{"formula": "C₁₄H₁₃NO₄", "sg": "Pc", "xc": "r2SCAN+rVV10", "stiffness matrix element C11 [GPa]": 21.8, "stiffness matrix element C12 [GPa]": 17.3, "stiffness matrix element C13 [GPa]": 9.7, "stiffness matrix element C22 [GPa]": 26.2, "stiffness matrix element C23 [GPa]": 10.7, "stiffness matrix element C33 [GPa]": 13.8}
{"formula": "Ni₅Ir", "sg": "C2/m", "xc": "r2SCAN meta-GGA", "stiffness matrix element C11 [GPa]": 377, "stiffness matrix element C12 [GPa]": 188, "stiffness matrix element C13 [GPa]": 145, "stiffness matrix element C22 [GPa]": 325, "stiffness matrix element C23 [GPa]": 186, "stiffness matrix element C33 [GPa]": 386}
{"formula": "Ni₃IrTe₈", "sg": "C2/m", "xc": "r2SCAN+rVV10", "stiffness matrix element C11 [GPa]": 51.4, "stiffness matrix element C12 [GPa]": 26.7, "stiffness matrix element C13 [GPa]": 28.6, "stiffness matrix element C22 [GPa]": 143, "stiffness matrix element C23 [GPa]": 47.7, "stiffness matrix element C33 [GPa]": 143}
{"formula": "ordered Ba₀.₅Ca₀.₅Al₂O₄", "sg": "P-31m", "xc": "r2SCAN meta-GGA", "stiffness matrix element C11 [GPa]": 229, "stiffness matrix element C12 [GPa]": 101, "stiffness matrix element C13 [GPa]": 54.7, "stiffness matrix element C33 [GPa]": 168, "stiffness matrix element C44 [GPa]": 53.6, "stiffness matrix element C15 [GPa]": 4.6}
{"formula": "KBrCl", "sg": "C2/m", "xc": "r2SCAN+rVV10", "stiffness matrix element C46 [GPa]": 1.8}
{"formula": "C₄H₁₂N₄O₆", "sg": "C2/c", "xc": "r2SCAN+rVV10", "stiffness matrix element C11 [GPa]": 42.3, "stiffness matrix element C12 [GPa]": 18.5, "stiffness matrix element C13 [GPa]": 8.7, "stiffness matrix element C22 [GPa]": 37.5, "stiffness matrix element C23 [GPa]": 15.9, "stiffness matrix element C33 [GPa]": 20.5}
{"formula": "bismuth oxyfluoride (BiOF)", "sg": "Pnma", "xc": "r2SCAN+rVV10", "stiffness matrix element C11 [GPa]": 109, "stiffness matrix element C12 [GPa]": 66.3, "stiffness matrix element C13 [GPa]": 46.3, "stiffness matrix element C22 [GPa]": 160, "stiffness matrix element C23 [GPa]": 53.0, "stiffness matrix element C33 [GPa]": 128}
{"formula": "orthorhombic barium iodide", "sg": "Pnma", "xc": "r2SCAN+rVV10", "stiffness matrix element C11 [GPa]": 35.8, "stiffness matrix element C12 [GPa]": 19.7, "stiffness matrix element C13 [GPa]": 15.3, "stiffness matrix element C22 [GPa]": 29.6, "stiffness matrix element C23 [GPa]": 20.3, "stiffness matrix element C33 [GPa]": 42.8}
{"formula": "UCoSn", "sg": "P-62m", "xc": "r2SCAN meta-GGA", "stiffness matrix element C11 [GPa]": 170, "stiffness matrix element C12 [GPa]": 64.4, "stiffness matrix element C13 [GPa]": 81.7, "stiffness matrix element C33 [GPa]": 185, "stiffness matrix element C44 [GPa]": 69.0}
{"formula": "C₁₄H₇NaO₈", "sg": "P-1", "xc": "r2SCAN+rVV10", "stiffness matrix element C44 [GPa]": 23.0, "stiffness matrix element C55 [GPa]": 14.9, "stiffness matrix element C66 [GPa]": 9.4, "stiffness matrix element C14 [GPa]": 6.8, "stiffness matrix element C15 [GPa]": -4.5, "stiffness matrix element C16 [GPa]": -0.8}
{"formula": "La₂Pt₄Ga₃Ge", "sg": "P-4m2", "xc": "r2SCAN meta-GGA", "remark": "elastically unstable", "stiffness matrix element C11 [GPa]": 179, "stiffness matrix element C12 [GPa]": 76.0, "stiffness matrix element C13 [GPa]": 127, "stiffness matrix element C33 [GPa]": 165, "stiffness matrix element C44 [GPa]": 40.6, "stiffness matrix element C66 [GPa]": -5.8}
{"formula": "HfZrCoNi", "sg": "Amm2", "xc": "r2SCAN meta-GGA", "stiffness matrix element C11 [GPa]": 204, "stiffness matrix element C12 [GPa]": 110, "stiffness matrix element C13 [GPa]": 137, "stiffness matrix element C22 [GPa]": 196, "stiffness matrix element C23 [GPa]": 114, "stiffness matrix element C33 [GPa]": 217}